- clean Si(111)-(2×2) adatom–rest-atom surface, surface Si atom (bonded to 5 Si; 1.1 Å below the adsorbate-free surface's top heavy atom) beside reacted AlMe3 (split into C2H6Al (on Si) and CH3 (on Si)), surface concentration Γ = 0.65 nm⁻²: PBEsol ΔSCF on r2SCAN+rVV10 geometries (remark: its lab check passed, but had no case like this; the real surface's full reconstruction is left out; other products may be lower) EB(Si 2p3/2) (adsorbate-free surface E_vac = 0, calibrated to one experimental line) 104.72 eV, Si 2p3/2 BE shift from the substrate signal 0.49 eV